Crystal  Symmetry  Functional  Mean electron mass [electron masses]
SrW2O6  #12  r2SCAN+U  4.90
Cd3O2(SO4)  P-1  DFT-r2SCAN  0.36
Ca2Mg5Si8O22F2  C2/m  DFT-r2SCAN  0.48
Rb2SrPaSe4  #10  r2SCAN+rVV10  7.10
La5C2I9  #2  r2SCAN+rVV10  3.10
Rb3AcNp2S6  #12  r2SCAN+rVV10  0.49
CsLi(NH2)2  #180  DFT-r2SCAN  0.48
RbSbTeO6  P312  DFT-r2SCAN  0.54